| formula | space group | system | functional | remark | result |
|---|---|---|---|---|---|
| the gas-phase dissociative electron attachment e⁻ + SbO2(OH) → SbO(OH)⁻ + O | - | - | PBE0-D3(BJ)//ωB97X-D3(BJ) | not checked against measurements | thermochemical threshold at 0 K 0.75 eV |
| the gas-phase ion-pair formation e⁻ + PCl2(NEt2) → PCl(NEt2)⁺ + Cl⁻ + e⁻ | - | - | r²SCAN-D4//ωB97X-D3(BJ) | not checked against measurements | thermochemical threshold at 0 K 6.35 eV |
| amorphous phase of InGaZnO₄ (270 K/ps quench) | - | O atom (bonded to 1 In, 1 Ga and 1 Zn; to 1 In, 1 Ga and 2 Zn without the defect; 2.65 Å from the defect) at interstitial H (charge -1; as H on metal; nearest metals Zn at 1.6 Å, Ga at 2.4 Å, Ga at 2.6 Å, Zn at 3.3 Å and Zn at 3.4 Å) | LAK on r²SCAN geometries | such values missed their lab check; a learned potential made the glass; usually not the lowest form at this charge; includes a lasting rearrangement of the glass | nuclear quadrupole coupling constant C_Q of ¹⁷O 4.82 MHz |
| wurtzite-structure AlN with 33.3% of its cation sites occupied by La | - | (0001) thin film under +1% biaxial strain, one quasirandom Al₃₂La₁₆N₄₈ supercell | GGA-PBEsol | the same calculation in r2SCAN+rVV10 missed its lab check | electronic dielectric constant in the basal plane 6.67; out-of-plane optical dielectric constant (parallel to c) 6.61 |
| regular In–O bond near the interface between amorphous InGaZn₄O₇ and amorphous Al₂O₃ on top of it | - | 2.0 Å into the amorphous InGaZn4O7 from interface 2, total charge 0, reaction: In-O + H2 → In-H + H-O | r²SCAN | one path at one site in one model; not checked against measurements | IS energy referenced to the separated reactants, neutral site and gas-phase H₂ 0.52 eV; saddle-point energy relative to the neutral site and H₂ at infinite separation 1.30 eV; E_FS − E(site⁰) − E(H₂, gas) 0.81 eV |
| SiMe3(NHSiMe3) adsorbed on hydroxylated bixbyite Y2O3(111), with 3.1 bridging OH per nm² | - | coverage 0.52 × 10¹⁴ cm⁻², molecular state | rev-vdW-DF2//r²SCAN+rVV10 | not checked against measurements | binding energy to the surface (negative if bound) -0.81 eV |
| gas-phase dissociation InMe2(OCH2CF3)⁺ → InMe(OCH2CF3) + CH3⁺ | - | - | ωB97M-V//ωB97X-D3(BJ) | not checked against measurements | 0 K dissociation energy 3.80 eV |
| gaseous Ir(OMe)2 | - | name: dimethoxoiridium | B2GP-PLYP-D3(BJ)//ωB97X-D3(BJ) | not checked against measurements | vertical detachment energy of the anion 2.09 eV |
| one Ag atom on free-standing pristine monolayer h-BN, at 6% biaxial tension | - | - | HSE06+rVV10 on r²SCAN+rVV10 geometries | not checked against measurements | through-plane migration barrier across the sheet from the landing site 6.21 eV |
| gaseous ZnCl2(NMe3)⁺ | - | doublet, in loosely held pieces, cation of: dichloro(trimethylamine)zinc | ωB97X-D3(BJ) | - | zero-point energy 3.332 eV |
| C | Fd-3m | interstitial Li | r²SCAN with HSE06 band edges | the carriers may be the host's own; a lower state may be missing | 0–0 transition energy for hole capture starting from charge state 0 4.59 eV; d_FC (hole capture, initial charge state 0) 1.24 eV; ⟨ħω⟩ (h⁺ capture, initial q = 0) 78 meV; lower limit of the Huang-Rhys parameter for hole capture at q = 0 15.9; classical barrier ΔE_b for non-radiative hole capture in the 0 charge state 2.27 eV; free-to-bound emission linewidth at 300 K (hole capture in charge state 0) 0.77 eV |
| SiMe2(NMe2)2 adsorbed on hydroxylated wurtzite ZnO(10-10), with 3.0 terminal OH, 3.0 bridging OH and 3.0 H2O per nm² | - | coverage 0.75 × 10¹⁴ cm⁻², molecular state | r²SCAN+rVV10 | - | slab deformation energy 0.35 eV; E(adsorbate in adsorbed geometry) − E(relaxed free adsorbate) 0.16 eV; interaction term of the adsorption energy, with adsorbate and surface in their deformed geometries -1.36 eV; non-local van der Waals contribution to the adsorption energy -0.52 eV |